Compound  Symmetry  System  Theory  Remark  Formation energy [eV/atom]
Sr2Pb2Mg2P2BiSb  Cm  -  vdW-DF3-opt1  doubtful: it includes the strain energy of another functional's geometry  -0.60
NiCu2  Cmcm  -  GGA-PBEsol  -  0.02
CsIBr6  P-1  P1 before optimization  HSE  doubtful: it relaxed to a cell whose proportions differ from the given one's by over 8%  -0.62
InPS3  Immm  -  r²SCAN  -  -0.35